First-principles data

With r2SCAN meta-GGA, we obtain for the (11-20) surface of Pb2SnSSe2 in P-3m1 (8.5 Å film) an IP of 4.48 eV.
Calculations on the (010) face of orthorhombic CsNa2F3 in Immm (11.4 Å thick film) with WC yield an IP of 6.00 eV.
Calculations on the (11-20) surface of Li2Ba2SbBi in P-6m2 (9.8 Å film) with DFT-LDA yield an IP of 3.37 eV.
With HSE12s, we obtain for the (010) face of monoclinic ordered CaS0.8Se0.2 in C2/m (4.0 Å thick film) an IP of 5.56 eV.
With HSE06 hybrid DFT, we obtain for the (010) face of monoclinic In2SnBr2I2 in C2/m (10.8 Å thick film) an IP of 5.39 eV.
With rVV10, we obtain for an atomically thin sheet of rhombohedral lithium hexachlorohafnate in R-3 (3 monolayers) an IP of 8.13 eV.
Calculations on the (11-20) face of rhombohedral In3Ga2P2Sb3 in R3m (4.3 Å thick film) with r²SCAN+D4 yield an IP of 5.26 eV.
With DFT-LDA, we obtain for the (100) face of tetragonal ordered Ge0.25Si0.75 in P-4m2 (9.7 Å slab, dangling bonds saturated with H) an IP of 4.49 eV.
Calculations on the (110) surface of Ni2P2O7 in C2/m (5.0 Å film) with vdW-DF-cx (remark: not the ground state) yield an IP of 6.32 eV.
With DFT-LDA, we obtain for a (010) film of YAlO3 (about 11 Å thick (on the ordered crystal's own axes)) an IP of 6.54 eV.
Calculations on the (100) face of tetragonal K3OBr in P4/mbm (14.5 Å thick film) with mBEEF yield an IP of 1.77 eV.
Calculations on the (100) face of tetragonal Ba2SrFeO6 in I4/m (11.8 Å thick film) with r2SCAN meta-GGA yield an IP of 4.39 eV.
Calculations on an atomically thin sheet of monoclinic In2Ga2S3Se in Cm (1 layer thick) with r²SCAN+D3(BJ) (remark: doubtful) yield an IP of 6.48 eV.
With HSE03, we obtain for the (100) face of tetragonal ordered CdSe0.8Te0.2 in I-4 (4.9 Å thick film) an IP of 6.00 eV.
Calculations on an atomically thin sheet of trigonal ordered In0.5Ga0.5Te in P-3m1 (3 monolayers) with optB88-vdW (remark: doubtful) yield an IP of 5.07 eV.
Calculations on the (11-20) face of rhombohedral RbBrF2 in R-3m (4.6 Å thick film) with N12 yield an IP of 6.31 eV.